H<sub>18</sub>I<sub>6</sub>N<sub>6</sub>Ni (space group C2/c) by r2SCAN+U+rVV10 => ΔE<sub>f</sub> -0.41 eV/atom
AuIrNb<sub>6</sub> (space group Pm-3) by r²SCAN => DOS at E<sub>F</sub> with SOC 0.79 per eV per atom
Mg3Ni2Ge3 (space group Cmcm) by r²SCAN => n(Ni 3d) per atom summed over filled states 9.0, occupied Ni 3d band centre relative to E<sub>F</sub> -2.28 eV, n(Ge 4s) per atom summed over filled states 1.6, occupied Ge 4s band centre relative to E<sub>F</sub> -9.02 eV, n(Ge 4p) per atom summed over filled states 3.6, occupied Ge 4p band centre relative to E<sub>F</sub> -3.45 eV
Co<sub>2</sub>IrNi<sub>5</sub> (space group Immm) by r²SCAN => total magnetic moment per atom 1.01 Bohr magnetons per atom
Ti6NiTe2 (space group P-62m) by r²SCAN => unscreened plasma energy of the conduction electrons 2.47 eV, minimum principal-axis bare plasma energy ħω_p,min 0.92 eV, ħω of the lowest plasmon 17.82 eV, quasi-static Q<sub>LSPR</sub> (−ε<sub>1</sub>/ε<sub>2</sub>) at 633 nm 0.05, solar absorptivity of the opaque material 43 %, luminous transmittance T<sub>lum</sub> for a 10 nm thin film 25 %
InMoRh<sub>6</sub> (space group P4/mmm) by r²SCAN => perceptual lightness L* 88, CIELAB a* -3, CIELAB b* 2, CIELAB chroma 3
FrPt2S3 (space group R-3m) by r2SCAN+rVV10 => ΔE<sub>f</sub> -0.80 eV/atom
PdPtTi<sub>2</sub>Zn<sub>4</sub> (space group P-4m2) by r²SCAN => optical reflectivity R at 450 nm 42 %, optical reflectivity R at 550 nm 48 %, optical reflectivity R at 633 nm 54 %, optical reflectivity R at 650 nm 55 %